Calculated properties

NaHoF4 in I4_1/a was studied in r2SCAN0, where its V/N equals 13 Å³ per atom.

Within r2SCAN, ordered Sn0.25Ge0.25Si0.5 in I-42d is found to have a V/N of 24 Å³ per atom.

CdBeS2 in I-42d was studied in r2SCAN+rVV10, where its V/N equals 19 Å³ per atom.

KNaTaWO6 in R3m was studied in r2SCAN, where its V/N equals 12 Å³ per atom.